* aqueous cleavage of the Ge-N bond of Ge(OH)3-NHGeH3 (a cluster model of germanium oxynitride) by HCl, extra explicit H2O: 3, etchant: 1 mol/L, preassociated, mechanism: associative: ωB97M-V/C-PCM//B3LYP-D4 (remark: this method missed its lab check; the change with temperature is unreliable) log10 k (Eyring, per bond, k in s⁻¹, 80 °C, 1 M preassociated etchant) 6.5
* the aqueous cleavage of the Si-C bond of Si(OH)F2-CH3 (a cluster model of a low-k organosilicate) by OH⁻, 3 further explicit waters, etchant at 1 mol/L, associative path: DLPNO-CCSD(T)/CBS//B3LYP-D4 plus ωB97M-V/SMD solvation (remark: this method missed its lab check; the change with temperature is unreliable) log10 of the Eyring rate constant per bond (s⁻¹) at 80 °C and 1 M etchant -10.3
* Si–O bond cleavage in Si(OSiH₃)₂F-OSiH₃ (SiO₂ cluster model) by HF with HCl in aqueous solution, extra explicit H2O: 3, etchant: 1 mol/L, preassociated, mechanism: associative: ωB97M-V/C-PCM//B3LYP-D4 (remark: this method missed its lab check; the change with temperature is unreliable) log10 k (Eyring, per bond, k in s⁻¹, 80 °C, 1 M preassociated etchant) 0.1
* Si-O hydrolysis step in acidic wet etching of SiO₂ (modeled by the Si(OSiH₃)₂F-OSiH₃ cluster) with aqueous H₃O⁺, 1 M etchant, 3 more waters treated explicitly, associative channel: r2SCAN-D4/SMD//B3LYP-D4 (remark: this method missed its lab check; the change with temperature is unreliable; probably too high, as the hydronium must stay beside the bond) log10 of the Eyring rate constant per bond (s⁻¹) at 80 °C and 1 M etchant -3.8, log10 of the Eyring rate constant per bond (s⁻¹) at 160 °C and 1 M etchant -2.5
* the aqueous cleavage of the Al-F bond of AlF2(H2O)3-F by F⁻, 3 further explicit waters, etchant at 1 mol/L, a path on which the metal first binds the new group: DLPNO-CCSD(T)/CBS//B3LYP-D4 plus ωB97M-V/SMD solvation (remark: this method missed its lab check; the change with temperature is unreliable; ωB97M-V's barriers on metals are below measured ones) log10 of the Eyring rate constant per bond (s⁻¹) at 80 °C and 1 M etchant 5.2
* aqueous cleavage of the In-O bond of In(OH)2(H2O)-OZn(OH)(H2O)2 (a cluster model of an oxide of In, Ga, Zn or Sn, such as IGZO or ITO) by water, model with 3 extra explicit waters, bond hydrolysis in pure water: PBE0-D3(BJ)/SMD//B3LYP-D4 (remark: this method missed its lab check; the change with temperature is unreliable; the metal has fewer neighbors than in many solids, so may react far more easily than its film; the metal may hold too few waters; ωB97M-V's barriers on metals are below measured ones; forms with a further bridge, which can be much lower, were left out) log10 of the reaction rate per bond in 1/s from the Eyring equation for pure water at 80 °C 7.1, log10 of the reaction rate per bond in 1/s from the Eyring equation for pure water at 160 °C 6.9
* wet-etch step in which aqueous HF cleaves the Si-Si bond of the Si(GeH₃)₂(OH)-SiH₃ cluster representing SiGe, 1 M etchant, 3 more waters treated explicitly, associative channel: LC-ωPBE-D3(BJ)/SMD//B3LYP-D4 (remark: this method missed its lab check; the change with temperature is unreliable) log10 of the Eyring rate constant per bond (s⁻¹) at 80 °C and 1 M etchant -5.1
* the aqueous oxidation of the Si-Si bond of SiH2(OH)-SiH2F (a cluster model of silicon) by H2O2, 3 further explicit waters, etchant at 1 mol/L, multistep oxidation: DLPNO-CCSD(T)/CBS//B3LYP-D4 plus ωB97M-V/SMD solvation (remark: this method missed its lab check; the change with temperature is unreliable) log10 of the Eyring rate constant per bond (s⁻¹) at 80 °C and 1 M etchant 0.6